First-principles data

Sc<sub>5</sub>SeS<sub>5</sub> (P-1), (010)-oriented surface, 16.4 Å thin film / PET-OMat-S (machine-learned potential) / specific surface energy: 1.38 J m-2
V-Mn-Al compound VMnAl<sub>2</sub> (F-43m), (110)-oriented surface, 4.1 Å thin film / r2SCAN+rVV10 (remark: doubtful) / specific surface energy: 1.75 J m-2
Y2SiSe (R-3m), (11-20) surface, 12.1 Å film / LDA (remark: doubtful: it includes the strain energy of another functional's geometry) / specific surface energy: 1.48 J m-2
Ba-Ca-Mg compound Ba<sub>3</sub>CaMg (Cmcm), (001)-oriented surface, 9.3 Å thin film / HISS (remark: doubtful: it includes the strain energy of another functional's geometry) / specific surface energy: 0.33 J m-2
Y-Rh-Au compound Y<sub>5</sub>RhAu<sub>4</sub> (P4/mmm), (101)-oriented surface, 10.3 Å thin film / r2SCAN / specific surface energy: 1.32 J m-2
lanthanum titanium trioxide (C2/m), (001)-oriented surface, 11.7 Å thin film / HSE06 (remark: doubtful: it includes the strain energy of another functional's geometry) / specific surface energy: 1.45 J m-2
In<sub>3</sub>GaPAs<sub>3</sub> (Cm), (010)-oriented surface, 10.5 Å thin film / r2SCAN / specific surface energy: 0.60 J m-2
β-osmium tetraphosphide, (001)-oriented surface, 18.7 Å thin film / PBEsol / specific surface energy: 1.91 J m-2